Calculated properties

Task: estimate the r2SCAN+rVV10 result for HfCp2Cl2 adsorbed on bare β-Mo2N(001) (coverage 0.69 per nm², reacted: split into HfC10H10Cl (on Mo) and Cl (on Mo), 1 Hf-Cl bond opened) (remark: this method missed its lab check; the surface is metastable, as it has a lower form; other products may be lower).
Answer: reactive adsorption energy from the gas (negative if exothermic) -2.73 eV

Task: estimate the HSE06+rVV10 on r2SCAN+rVV10 geometries result for one Ta atom on free-standing monolayer 1T-ZrS2 with one S vacancy in the upper face (where it lands from above, in a periodic sheet of 47 atoms).
Answer: highest filled level relative to the vacuum (on the atom's side) -5.54 eV and lowest empty level relative to the vacuum (on the atom's side) -4.68 eV